amorphous indium gallium oxide with an atomic In:Ga ratio of 3:1, O atom (neighbours Ga at 1.88 Å (which has 4 O), Ga at 1.91 Å (4 O), In at 2.19 Å (5 O), In at 2.55 Å (6 O); 2.25 Å from the defect) at an O vacancy (charge +2; the missing O was bonded to 4 In and 1 Ga; nearest metals Ga at 2.2 Å, In at 2.2 Å, In at 2.4 Å, In at 2.5 Å and In at 2.6 Å) by HSE06 ΔSCF on r2SCAN geometries (remark: not checked against measurements; a learned potential made the glass; includes a lasting rearrangement of the glass; without the cell's charged background, about 0.2 eV higher per unit of positive charge) → O 1s BE shift vs. mean O BE of the defect-free film 1.15 eV
rearranged form of bare β-Ga2O3(010), after replacing 2.9 O per nm² by 2 F each, removal of one surface atom as GaF3(g), 1.37 nm² cell by RPBE//r2SCAN+rVV10 (remark: not checked against measurements; a rebuilt layer, which a real surface needn't reach; an upper bound) → energy cost of removal at the easiest site found, with any ligands abstracted from the surface 3.94 eV
clean Ru(0001) surface versus an a-SiO2 surface with 4.1 OH groups per nm², initial uptake of tricarbonyl(trimethylenemethane)ruthenium after the inhibitor 1,2,4-triazole (100 Pa; a layer with a one-molecule gap in each cell wherever it stays), at 10 Pa precursor by transition-state theory on r2SCAN+rVV10 (no better than guessing on published processes) (remark: this method missed its lab check on sticking probabilities; first steps on ideal surfaces, not a film's selectivity; one patch of a glass that a learned potential made; the limits are for a further step that takes 1 s or no time; the reference surface relaxed to a lower form; the slab has a lower form; this approach missed its lab check on selectivity; uptake on Ru(0001) is rough) → lower limit of log_10[R_uptake(Ru(0001))/R_uptake(SiO2)] at 250 °C 7.3, lower limit of log_10[R_uptake(Ru(0001))/R_uptake(SiO2)] at 350 °C 7.0, log10(uptake rate on Ru(0001) / uptake rate on SiO2) at 250 °C, upper limit 8.8, log10(uptake rate on Ru(0001) / uptake rate on SiO2) at 350 °C, upper limit 10.3
gaseous (cyclopentadienyl)tris(dimethylamido)hafnium (HfCp(NMe2)3), C atom (bonded to H, 2 C and Hf; one of 5 alike), isolated, in vacuum by r2SCAN ΔSCF on r2SCAN+rVV10 geometries (remark: its lab check passed, but lacked some of these elements) → C 1s BE (vs. E_vac, one-point calibration to experiment) 289.94 eV, ΔBE(C 1s) vs. gas-phase CH4 (reference C bonded to 4 H) -0.90 eV, initial-state contribution to the C 1s core-level shift relative to C bonded to 4 H in gas-phase CH4 0.76 eV, final-state effect on the C 1s core-electron binding energy shift from C bonded to 4 H in gaseous CH4 -1.66 eV
reaction Me-amd* → CH3NC(CH3)NCH2* + H* on Rh(111), Me-amd: N,N'-dimethylacetamidinate by r2SCAN+rVV10//rev-vdW-DF2 (remark: not checked against measurements; the slab's lower magnetic state isn't used) → energy change of the surface reaction, each species adsorbed on its own -0.46 eV
interfacial Si dangling bond with two Si and one Ge neighbours at SiO2 on Si0.75Ge0.25(110) coherently strained to Si, 0.9 Å into the Si0.75Ge0.25 from interface 2, Fermi level at the VBM of Si0.75Ge0.25, against H2 molecules by r2SCAN (remark: one site in one model; not checked against measurements) → defect formation energy at charge +1, measured from the H-passivated configuration of the site 1.22 eV, defect formation energy at charge 0, measured from the H-passivated configuration of the site 1.00 eV, defect formation energy at charge -1, measured from the H-passivated configuration of the site 1.68 eV
4H-SiC, B at the Si position, hexagonal Si site, spin moment 1 μB in charge state 0 and 0 μB in charge state -1 by HSE06 (remark: such values missed their lab check) → reorganization energy in charge state 0, from the optimized geometry of charge state -1 0.23 eV, mean number of phonons emitted (Huang–Rhys factor) on relaxing in charge state 0 from the charge -1 geometry 4.2, effective vibrational quantum ħΩ at charge 0 along the generalized coordinate Q between charge states 0 and -1 42 meV, reorganization energy in charge state -1, from the optimized geometry of charge state 0 1.18 eV, mean number of phonons emitted (Huang–Rhys factor) on relaxing in charge state -1 from the charge 0 geometry 15, effective vibrational quantum ħΩ at charge -1 along the generalized coordinate Q between charge states 0 and -1 77 meV
O on B's site beside Cl on N's site in free-standing monolayer h-BN by r2SCAN+rVV10 (remark: the same atoms are lower as another defect; depends on the cell's size; a lower bound, as the guest's own compounds aren't counted; not checked against measurements) → E_f (q = 0), B-rich, μ_O from O2 gas and μ_Cl from Cl2 gas 4.40 eV, E_f (q = 0), N-rich, μ_O from O2 gas and μ_Cl from Cl2 gas 4.40 eV
reaction W((CH3)3CN)2(N(CH3)2)* → W((CH3)3CN)2* + N(CH3)2* on Si-terminated tetragonal WSi2(112) by rev-vdW-DF2 (remark: this method puts whole depositions too far uphill) → energy change of the surface reaction, each species adsorbed on its own -0.60 eV
elementary step *SiIOC(CH3)(CHC(CH3)(O)) → *acac + *SiI over RuSi(110) (CsCl-type, Ru/Si-terminated), acac: acetylacetonate by rev-vdW-DF2 (remark: this method missed its lab check) → activation barrier relative to the adsorbed reactant 0.54 eV
InH2⁺ formation via neutral loss of NH2 from InH2(NH2)⁺ in the gas phase by ωB97M-V//ωB97X-D3(BJ) (remark: not checked against measurements) → 0 K dissociation energy 1.38 eV
beta-Ni3Sb (Fm-3m), r2SCAN structure by HSE06 + Boltzmann transport with a constant mean free path (remark: the same calculation in r2SCAN missed its lab check; the lattice has imaginary phonons at 295 K in one or more functionals) → ordinary RH at 295 K (low-field limit, negative if electron-like) 0.155 ×10⁻¹⁰ m³/C